Within r2SCAN, a Ga atom (bonded to 4 O at 1.81 to 1.92 Å) in a-InGaZnO4 (low density, 4.75 g/cc) (sample 4, generated by quenching, no defect introduced) (remark: such values missed their lab check; a learned potential made the glass) is found to have a ⁷¹Ga quadrupole coupling C_Q (eQV_zz/h) of 32.2 MHz and an EFG asymmetry parameter η of 0.30.